DFT results

In–As bond cleavage in In(OH)<sub>2</sub>(H<sub>2</sub>O)-AsH<sub>2</sub> (a cluster model of InAs) by H<sub>2</sub>SO<sub>4</sub> in aqueous solution, 1 M pre-complexed etchant, +3 explicit H2O, new metal-ligand bond forms first | ωB97M-V/C-PCM//B3LYP-D4 (remark: this method missed its lab check; a structure keeps a stray imaginary mode; includes the metal's uptake of water; the metal may hold too few waters) | free energy of the In–O bond-forming transition state TS1 relative to the isolated reactants at 25 °C -55.4 kJ mol⁻¹
reaction of SiF<sub>3</sub>-N(SiH<sub>3</sub>)<sub>2</sub> (SiN cluster model) with liquid water to break the Si-N bond, pure water, 3 explicit water molecules added, via the associative pathway | LC-ωPBE-D3(BJ)/SMD//B3LYP-D4 (remark: this method missed its lab check; no saddle was found, so a constrained structure stands in for it) | ΔG at 25 °C from the separated reactants to the first transition state (Si–O bond formation with hydrogen transfer) 32.8 kJ mol⁻¹
aqueous-phase oxidation of SiH<sub>2</sub>F-H at the Si-H bond by the HO<sub>2</sub>⁻ anion, 3 extra explicit H2O, [etchant] = 1 M, multistep oxidation pathway | PBE0-D3(BJ)/SMD//B3LYP-D4 (remark: this method missed its lab check; in ωB97M-V/SMD it lies below a neighboring minimum, so is no barrier from that side) | free energy of the Si–O bond-forming transition state TS1 relative to the isolated reactants at 25 °C 25.5 kJ mol⁻¹
reaction of aqueous OH⁻ with SiH<sub>2</sub>(SiH<sub>3</sub>)-F (a cluster model of Si after halogen etching) that breaks the Si-F bond, 3 extra explicit H2O, [etchant] = 1 M, associative pathway | ωB97M-V/C-PCM//B3LYP-D4 (remark: this method missed its lab check; no saddle was found, so a constrained structure stands in for it; in ωB97M-V/SMD it lies below a neighboring minimum, so is no barrier from that side) | ΔG at 25 °C from the separated reactants to the first transition state (Si–O bond formation with hydrogen transfer) 36.7 kJ mol⁻¹
the aqueous oxidation of the Ge-H bond of Ge(SiH3)2F-H (a cluster model of SiGe) by HO2⁻, 3 further explicit waters, etchant at 1 mol/L, multistep oxidation | LC-ωPBE-D3(BJ)/SMD//B3LYP-D4 (remark: this method missed its lab check; no saddle was found, so a constrained structure stands in for it) | free energy of the Ge–O bond-forming transition state TS1 relative to the isolated reactants at 25 °C 14.0 kJ mol⁻¹
aqueous cleavage of the Si-O bond of SiH(OH)2-OSiH3 (a cluster model of hydrogen silsesquioxane) by water (helped by H3PO4), 3 extra explicit H2O, [etchant] = 1 M, associative pathway | ωB97M-V/C-PCM//B3LYP-D4 (remark: this method missed its lab check; in ωB97M-V/SMD it lies below a neighboring minimum, so is no barrier from that side) | free energy of the Si–O bond-forming transition state TS1 relative to the isolated reactants at 25 °C 57.9 kJ mol⁻¹ | G<sub>rel</sub> of the 2nd TS (H transfer, 25 °C, reference: reactants at infinite separation) 83.8 kJ mol⁻¹ | ΔG‡ for Si-O cleavage with H transfer via TS3 measured from the separated reactants at 25 °C 83.0 kJ mol⁻¹
the aqueous cleavage of the Ge-O bond of GeF3-OSiH3 (a cluster model of SiGe's oxide) by water, 3 further explicit waters, in pure water, associative path | LC-ωPBE-D3(BJ)/SMD//B3LYP-D4 (remark: this method missed its lab check; no saddle was found, so a constrained structure stands in for it) | free energy of the Ge–O bond-forming transition state TS1 relative to the isolated reactants at 25 °C 26.6 kJ mol⁻¹
Si–O scission in SiF<sub>3</sub>-OH by H<sub>3</sub>PO<sub>4</sub>(aq), 3 extra explicit H2O, [etchant] = 1 M, associative pathway | r²SCAN-D4/SMD//B3LYP-D4 (remark: this method missed its lab check; the vibrations don't confirm a saddle) | free energy of the Si–O bond-forming transition state TS1 relative to the isolated reactants at 25 °C 21.6 kJ mol⁻¹
aq. H<sub>2</sub>O<sub>2</sub> oxidation of Ge(SiH<sub>3</sub>)(OH)<sub>2</sub>-SiH<sub>3</sub> (Ge-Si bond, SiGe cluster model), 4 extra explicit H2O, [etchant] = 1 M, multistep oxidation pathway | PBE0-D3(BJ)/SMD//B3LYP-D4 (remark: this method missed its lab check; in ωB97M-V/SMD it lies below a neighboring minimum, so is no barrier from that side) | Gibbs free energy of the first transition state (Si-O bond formation and 2 H transfers) relative to the separated reactants at 25 °C 63.7 kJ mol⁻¹
the aqueous cleavage of the Si-N bond of Si(NHSiH3)3-NH2 (a cluster model of silicon nitride) by water (helped by NH4⁺), 3 further explicit waters, etchant at 1 mol/L, associative path | ωB97M-V/C-PCM//B3LYP-D4 (remark: this method missed its lab check; the vibrations don't confirm a saddle) | ΔG at 25 °C from the separated reactants to the first transition state (Si–O bond formation with hydrogen transfer) 63.3 kJ mol⁻¹
hydrolysis of the Ge–Sn bond in the GeSn cluster model Ge(OH)<sub>3</sub>-SnH<sub>3</sub> by H2O in aqueous solution, pure water, 3 explicit water molecules added, via the associative pathway | ωB97M-V/C-PCM//B3LYP-D4 (remark: this method missed its lab check; in ωB97M-V/SMD it lies below a neighboring minimum, so is no barrier from that side) | Gibbs free energy of the first transition state (Ge-O bond formation and 2 H transfers) relative to the separated reactants at 25 °C 86.7 kJ mol⁻¹
aqueous cleavage of the Si-Si bond of SiH2(OH)-SiH2CH3 (a cluster model of carbon-doped silicon) by HF, 3 extra explicit H2O, [etchant] = 1 M, associative pathway | LC-ωPBE-D3(BJ)/SMD//B3LYP-D4 (remark: this method missed its lab check; in ωB97M-V/SMD it lies below a neighboring minimum, so is no barrier from that side) | Gibbs free energy of the first transition state (Si-F bond formation and 2 H transfers) relative to the separated reactants at 25 °C 56.5 kJ mol⁻¹
cleavage of the Ge–Ge bond in GeF<sub>3</sub>-GeH<sub>3</sub> (Ge cluster model) by HF in aqueous solution, 3 extra explicit H2O, [etchant] = 1 M, associative pathway | PBE0-D3(BJ)/SMD//B3LYP-D4 (remark: this method missed its lab check; in ωB97M-V/SMD it lies below a neighboring minimum, so is no barrier from that side) | ΔG at 25 °C from the separated reactants to the first transition state (Ge–F bond formation with hydrogen transfer) 28.3 kJ mol⁻¹
the aqueous oxidation of the Si-Si bond of SiH2(OH)-Si(OH)3 (a cluster model of silicon) by H2O2, 3 further explicit waters, etchant at 1 mol/L, multistep oxidation | ωB97M-V/SMD//B3LYP-D4 (remark: this method missed its lab check; in ωB97M-V/SMD it lies below a neighboring minimum, so is no barrier from that side) | Gibbs free energy of the first transition state (Si-O bond formation and 2 H transfers) relative to the separated reactants at 25 °C 72.9 kJ mol⁻¹
the aqueous oxidation of the Si-C bond of SiF3-CH3 (a cluster model of a low-k organosilicate) by HO2⁻, 3 further explicit waters, etchant at 1 mol/L, multistep oxidation | LC-ωPBE-D3(BJ)/SMD//B3LYP-D4 (remark: this method missed its lab check; no saddle was found, so a constrained structure stands in for it; in ωB97M-V/SMD it lies below a neighboring minimum, so is no barrier from that side; a structure keeps a stray imaginary mode) | free energy of the Si–O bond-forming transition state TS1 relative to the isolated reactants at 25 °C 21.7 kJ mol⁻¹
the aqueous cleavage of the Si-N bond of SiF3-N(SiH3)2 (a cluster model of silicon nitride) by HF2⁻, 3 further explicit waters, etchant at 1 mol/L, associative path | PBE0-D3(BJ)/SMD//B3LYP-D4 (remark: this method missed its lab check; in ωB97M-V/SMD it lies below a neighboring minimum, so is no barrier from that side) | ΔG at 25 °C from the separated reactants to the first transition state (Si–F bond formation with hydrogen transfer) 31.7 kJ mol⁻¹
the aqueous cleavage of the Si-N bond of SiF3-N(SiH3)2 (a cluster model of silicon nitride) by H2SO4, 3 further explicit waters, etchant at 1 mol/L, its parts already together, associative path | ωB97M-V/SMD//B3LYP-D4 (remark: this method missed its lab check; no saddle was found, so a constrained structure stands in for it) | free energy of the Si–O bond-forming transition state TS1 relative to the isolated reactants at 25 °C 48.8 kJ mol⁻¹
the aqueous cleavage of the Ge-H bond of GeF3-H by HF, 3 further explicit waters, etchant at 1 mol/L, associative path | DLPNO-CCSD(T)/CBS//B3LYP-D4 plus ωB97M-V/SMD solvation (remark: this method missed its lab check; no saddle was found, so a constrained structure stands in for it) | free energy of the Ge–O bond-forming transition state TS1 relative to the isolated reactants at 25 °C 34.6 kJ mol⁻¹
aqueous cleavage of the Si-O bond of Si(CH3)3-OSiH3 (a cluster model of a low-k organosilicate) by H2O2 (keeping its O-O bond), 3 extra explicit H2O, [etchant] = 1 M, associative pathway | ωB97M-V/SMD//B3LYP-D4 (remark: this method missed its lab check; in ωB97M-V/SMD it lies below a neighboring minimum, so is no barrier from that side) | Gibbs free energy of the first transition state (Si-O bond formation and 2 H transfers) relative to the separated reactants at 25 °C 135.8 kJ mol⁻¹ | G(TS2) − ΣG(isolated reactants) for Si–O bond breaking with 2 H transfers at 25 °C 133.7 kJ mol⁻¹
water-induced Si–Si bond scission in the Si(SiH<sub>3</sub>)<sub>2</sub>F-SiH<sub>3</sub> cluster model of silicon in aqueous solution, pure water, 3 explicit water molecules added, via the associative pathway | r²SCAN-D4/SMD//B3LYP-D4 (remark: this method missed its lab check; in ωB97M-V/SMD it lies below a neighboring minimum, so is no barrier from that side) | Gibbs free energy of the first transition state (Si-O bond formation and 2 H transfers) relative to the separated reactants at 25 °C 61.8 kJ mol⁻¹
reaction of the HF<sub>2</sub>⁻ anion with SiH<sub>2</sub>F–GeH<sub>3</sub> (model compound for SiGe) that cleaves the Si–Ge linkage in water, 3 extra explicit H2O, [etchant] = 1 M, associative pathway | PBE0-D3(BJ)/SMD//B3LYP-D4 (remark: this method missed its lab check; no saddle was found, so a constrained structure stands in for it) | free energy of the Si–F bond-forming transition state TS1 relative to the isolated reactants at 25 °C 33.4 kJ mol⁻¹
cleavage of the silicon–chlorine bond by aqueous F⁻ on a halogen-etched silicon surface modeled as a Si(SiH<sub>3</sub>)<sub>3</sub>–Cl cluster, 3 extra explicit H2O, [etchant] = 1 M, associative pathway | ωB97M-V/SMD//B3LYP-D4 (remark: this method missed its lab check; no saddle was found, so a constrained structure stands in for it; in ωB97M-V/SMD it lies below a neighboring minimum, so is no barrier from that side) | free energy of the Si–F bond-forming transition state TS1 relative to the isolated reactants at 25 °C 29.0 kJ mol⁻¹
the aqueous cleavage of the Ge-Ge bond of GeH2(GeH3)-GeH3 (a cluster model of germanium) by water (helped by NH3), 3 further explicit waters, etchant at 1 mol/L, direct path with no adduct | PBE0-D3(BJ)/SMD//B3LYP-D4 (remark: this method missed its lab check; no saddle was found, so a constrained structure stands in for it) | first-step activation free energy measured from the separated reactants (Ge–O formation with Ge–Ge scission and H transfer, 25 °C) 130.2 kJ mol⁻¹
the aqueous oxidation of the Ge-Ge bond of Ge(GeH3)2F-GeH3 (a cluster model of germanium) by H2O2, 3 further explicit waters, etchant at 1 mol/L, multistep oxidation | ωB97M-V/C-PCM//B3LYP-D4 (remark: this method missed its lab check; in ωB97M-V/SMD it lies below a neighboring minimum, so is no barrier from that side) | Gibbs free energy of the first transition state (Ge-O bond formation and 2 H transfers) relative to the separated reactants at 25 °C 81.7 kJ mol⁻¹